{"formula": "P on Ge's site with added H near the interface of GeO2 on Ge(001)", "case": "3.6 Å into the Ge from interface 1", "xc": "TASK", "remark": "one site in one model; one charge is only metastable; the same calculation in HSE06 missed its lab check", "Et − Ev (+2/+1), Ge [eV]": -0.60, "Et − Ev (+1/0), Ge [eV]": -0.29}